* Sr2RuNbO6 (I4/m), (100) surface, 8.4 Å film: MACE-MPA-0 (machine-learned potential) γ$_{surf}$ 1.06 J/m²
* hexagonal close-packed palladium, (10-10) slab, 7.1 Å thick film: PBEsol γ$_{surf}$ 1.69 J/m² [expt.: Pd (fcc, Fm-3m): mean surface energy = 2.1 J/m²]
* WMoSi4 (C2/m), (100) surface, 15.6 Å film: PBEsol γ$_{surf}$ 2.73 J/m²
* rhombohedral InLi$_4$Na$_2$Sb (R-3m), (10-10) slab, 6.9 Å thick film: PBEsol γ$_{surf}$ 0.63 J/m²
* rhombohedral CdMg$_2$S$_4$Zn (R-3m), (11-20) slab, 3.7 Å thick film: LAK (remark: doubtful: it includes the strain energy of another functional's geometry) γ$_{surf}$ 0.32 J/m²
* orthorhombic Ge$_2$HfSi$_2$Ti (F222), (110) slab, 8.6 Å thick film: PET-OMat-S (machine-learned potential) γ$_{surf}$ 1.74 J/m²
* monoclinic Hf$_2$Ta$_3$ (C2/m), (001) slab, 8.7 Å thick film: PBE (remark: doubtful: it includes the strain energy of another functional's geometry) γ$_{surf}$ 2.16 J/m²
* rhombohedral C$_3$Hf$_2$NTi$_2$ (R-3m), (11-20) slab, 6.3 Å thick film: PET-OMAD-S (machine-learned potential) γ$_{surf}$ 3.32 J/m²
* wurtzite magnesium telluride, (11-20) slab, 9.1 Å thick film: r2SCAN+rVV10 (remark: doubtful: it includes the strain energy of another functional's geometry) γ$_{surf}$ 0.43 J/m²
* monoclinic GeNi$_2$Si (P2$_1$), (100) slab, 9.2 Å thick film: PBEsol γ$_{surf}$ 0.78 J/m²
* α-quartz silica, (0001) slab, 10.9 Å thick film: LDA (remark: doubtful: it includes the strain energy of another functional's geometry) γ$_{surf}$ 2.55 J/m² [expt.: SiO2 (quartz, P3121): mean surface energy = 0.78 J/m² (powder)]
* hcp lead, (10-10) slab, 12.0 Å thick film: rev-vdW-DF2 γ$_{surf}$ 0.46 J/m² [expt.: Pb (Fm-3m): mean surface energy = 0.56 J/m² (generally measured just below melting point)]
* tetragonal AlTh$_2$ (I4/mcm), (101) slab, 6.7 Å thick film: r²SCAN γ$_{surf}$ 1.29 J/m²
* orthorhombic O$_4$SnTi (Pmn2$_1$), (100) slab, 7.7 Å thick film: MACE-MPA-0 (machine-learned potential) γ$_{surf}$ 1.55 J/m²
* orthorhombic CuO$_2$Sr, (001) slab, 7.8 Å thick film: PBE+D3(BJ) γ$_{surf}$ 1.04 J/m²
* orthorhombic FeB$_4$ (iron tetraboride) (Pnnm), (010) slab, 10.5 Å thick film: MACE-MPA-0 (machine-learned potential) γ$_{surf}$ 3.07 J/m²
* MgCuAl2 (Cmcm), (001) surface, 14.1 Å film: WC (remark: doubtful: it includes the strain energy of another functional's geometry) γ$_{surf}$ 1.55 J/m²
* tetragonal CdPtY (I4mm), (110) slab, 12.9 Å thick film: PBEsol γ$_{surf}$ 1.00 J/m²
* Ta3CN2 (Amm2), (010) surface, 9.2 Å film: PBEsol γ$_{surf}$ 3.50 J/m²
* Hf5ZrN6 (C2/m), (100) surface, 4.8 Å film: PBE γ$_{surf}$ 2.85 J/m²
* Nb3N5 (Cmcm), (001) surface, 10.3 Å film: PW91 (remark: doubtful: it includes the strain energy of another functional's geometry) γ$_{surf}$ 1.41 J/m²
* rocksalt scandium nitride, (001) slab, 9.0 Å thick film: WC γ$_{surf}$ 1.35 J/m²
* monoclinic Ta$_2$TiW$_3$ (P2/m), (100) slab, 11.2 Å thick film: PBE γ$_{surf}$ 3.19 J/m²
* WMoC (R3m), (11-20) surface, 4.5 Å film: PBE γ$_{surf}$ 3.19 J/m²